{"compound": "Cr2O7Ti2", "space_group": "P-1, No. 2", "method": "r2SCAN+U", "lowest antisite pair formation energy [eV]": -0.06}
{"compound": "B6Fe21Mn2", "space_group": "Fm-3m, No. 225", "method": "DFT (r2SCAN)", "lowest antisite pair formation energy [eV]": -0.25}
{"compound": "Os2S3Si", "space_group": "P-1, No. 2", "system": "elements: metals", "method": "r2SCAN+rVV10", "lowest antisite pair formation energy [eV]": 4.39}
{"compound": "BiMg3N", "space_group": "Pm-3m, No. 221", "system": "elements: metals", "method": "DFT (r2SCAN)", "lowest antisite pair formation energy [eV]": 5.88}
{"compound": "Sc2Te3", "space_group": "R-3m, No. 166", "system": "elements: metals", "method": "DFT (r2SCAN)", "remark": "another defect is cheaper", "lowest antisite pair formation energy [eV]": 5.75}
{"compound": "full-Heusler AlCo2Fe", "method": "DFT (r2SCAN)", "lowest antisite pair formation energy [eV]": 0.34}
{"compound": "S5TeW3", "space_group": "Cm, No. 8", "system": "elements: metals", "method": "r2SCAN+rVV10", "lowest antisite pair formation energy [eV]": 9.34}
{"compound": "RhScTe", "space_group": "P6_3mc, No. 186", "system": "elements: metals", "method": "DFT (r2SCAN)", "remark": "another defect is cheaper", "lowest antisite pair formation energy [eV]": 3.94}
{"compound": "B14Li2Sr", "space_group": "P4/mbm, No. 127", "system": "elements: metals", "method": "DFT (r2SCAN)", "lowest antisite pair formation energy [eV]": 2.14}
{"compound": "RaBe2As2", "space_group": "Pnma", "method": "DFT (r2SCAN)", "remark": "another defect is cheaper", "lowest antisite pair formation energy [eV]": 3.28}
{"compound": "Ga2NiO4", "space_group": "P4_122, No. 91", "system": "elements: metals", "method": "DFT (r2SCAN)", "lowest antisite pair formation energy [eV]": 0.28}
{"compound": "NiSn6Y2", "space_group": "Cmmm, No. 65", "system": "elements: metals", "method": "DFT (r2SCAN)", "lowest antisite pair formation energy [eV]": 2.17}